First-principles data

Task: estimate the MS-PBEl result for a (11-20) slab of Na<sub>2</sub>CdSTe (space group P3m1) (slab thickness = 11.4 Å) (remark: doubtful: it includes the strain energy of another functional's geometry).
Answer: surface energy 0.3 J/m2

Task: estimate the DFT (PBEsol) result for a (110) slab of MgSc<sub>2</sub>Zn (space group P4/mmm) (slab thickness = 9.4 Å).
Answer: surface energy 1.3 J/m2